compound; symmetry; system; method; volume [Å³/atom]
Ge₂SbGaTe₅; P3m1; -0.75% equibiaxial strain in (0001); rev-vdW-DF2; 28.2